When PtNi3Al4 (P4/mmm, tetragonal) (+2.4% equibiaxial strain in (001)) is calculated with PBE (remark: doubtful), the elastic strain energy is 3.216 meV per atom.
We ran vdW-DF-C09 on marcasite-type ruthenium diantimonide (+2.4% equibiaxial strain in (001)) and found that its elastic strain energy is 24.14 meV per atom and its mean biaxial stress (tension positive) is 7.069 GPa.
When SnO (stannous oxide) (Pmn2_1, orthorhombic) (under uniaxial strain of +0.5% in the [001] direction) is calculated with PET-OMat-S+D3(BJ) (machine-learned potential), the elastic strain energy is 0.002 meV per atom and the σ (uniaxial, tension positive) is 0.022 GPa.
When InN (indium(III) nitride) (-0.75% equibiaxial strain in (0001)) is calculated with GFN1-xTB (tight binding), the elastic strain energy is 0.811 meV per atom and the mean biaxial stress (tension positive) is -1.003 GPa.
When wurtzite indium(III) phosphide (P6_3mc, hexagonal) (under uniaxial strain of -1% in the [0001] direction) is calculated with r²SCAN+D4, the elastic strain energy is 0.971 meV per atom and the σ (uniaxial, tension positive) is -1.218 GPa.
When GeSi2N4 (P21/m) (+1% biaxial strain in the (100) plane, other dimensions held) is calculated with PET-OMat-S (machine-learned potential), the elastic strain energy is 3.512 meV per atom and the mean biaxial stress (tension positive) is 4.907 GPa.
When Ge5Si2C (P3m1, trigonal) (under uniaxial strain of +1.5% in the [11-20] direction) is calculated with PBEsol, the elastic strain energy is 1.700 meV per atom and the σ (uniaxial, tension positive) is 1.950 GPa.
We ran PBEsol on ordered Sc0.6In0.4N (I4/mmm, tetragonal) (-3% (001) biaxial strain, out-of-plane dimension fixed) and found that its elastic strain energy is 35.82 meV per atom and its mean biaxial stress (tension positive) is -17.40 GPa.
We ran AM05 on NbP (I41md) (-3% biaxial strain in the (110) plane) and found that its elastic strain energy is 44.75 meV per atom and its mean biaxial stress (tension positive) is -16.11 GPa.
When Fe5CoSe6 (P-3m1, trigonal) (under uniaxial strain of +1.5% in the [11-20] direction) is calculated with PET-OMat-S (machine-learned potential), the elastic strain energy is 0.594 meV per atom and the σ (uniaxial, tension positive) is 0.816 GPa.
We ran LDA on Be2C (Fm-3m) (+2.4% biaxial strain in the (110) plane, other dimensions held) and found that its elastic strain energy is 11.72 meV per atom and its mean biaxial stress (tension positive) is 12.82 GPa.
We ran PET-OMAD-S (machine-learned potential) on HfTiS4 (Cmmm) (+3% biaxial strain in the (001) plane) and found that its elastic strain energy is 15.81 meV per atom and its mean biaxial stress (tension positive) is 3.973 GPa.
When ordered In0.5Ga0.5AlO3 (R3, rhombohedral) (-3.6% (0001) biaxial strain, out-of-plane dimension fixed) is calculated with MACE-MPA-0 (machine-learned potential), the elastic strain energy is 46.37 meV per atom and the mean biaxial stress (tension positive) is -22.59 GPa.
We ran MACE-MPA-0 (machine-learned potential) on CdZnGeO4 (Imma) (+1% biaxial strain in the (010) plane) and found that its elastic strain energy is 1.743 meV per atom and its mean biaxial stress (tension positive) is 2.297 GPa.
We ran MACE-MPA-0 (machine-learned potential) on CuBS2 (I-42d, tetragonal) (-0.5% equibiaxial strain in (001)) and found that its elastic strain energy is 0.305 meV per atom and its mean biaxial stress (tension positive) is -0.688 GPa.
We ran PBEsol on ordered Hf0.5Zr0.5O2 (Pc, monoclinic) (under uniaxial strain of -1.6% in the [001] direction) and found that its elastic strain energy is 2.986 meV per atom and its σ (uniaxial, tension positive) is -5.196 GPa.